Calculated properties

r²SCAN+SOC run on (11-20) Ba2Pt2Al surface (space group R-3m, No. 166), 6.5 Å thick (remark: doubtful: it includes the strain energy of another functional's geometry) finished: surface energy σ = 0.64 J/m^2
DFT (r2SCAN) run on (001) Sr2Rh3Sb4 surface (space group Fmmm, No. 69), 6.6 Å thick finished: surface energy σ = 0.31 J/m^2
MACE-MPA-0 (machine-learned potential) run on (110) Ca3Ag2Zn surface (space group P4/mmm, No. 123), 10.2 Å thick finished: surface energy σ = 0.54 J/m^2
DFT (r2SCAN) run on In2Ga2AsSb3 (space group P3m1), (11-20) surface, 8.8 Å film finished: surface energy σ = 0.33 J/m^2